Calculated properties

| compound | space group | system | functional | remark | energy measured from that of the P-3m1 ordering with an unlike-pair fraction of 50% [meV atom⁻¹] |
|---|---|---|---|---|---|
| InSnCu2 | P-3m1 | P-3m1 order with 75% unlike pairs | r²SCAN+SOC | doubtful: it includes the strain energy of another functional's geometry | -2.461 |